formula	system	method	remark	Q − Q_self for the vacancy hop, with Ta as the self-diffusing atom (barrier difference less binding) [eV]
amorphous TaN with one Ta atom replaced by Mo	mean over sites	PBEsol on r2SCAN geometries	not checked against measurements; a learned potential made the glass; other atoms move most in some hops; some hops don't start from their lowest state; the electronic state varies in some hops; some hops differ from the host atom's; sites were chosen for an easy hop of the host's atom	-0.19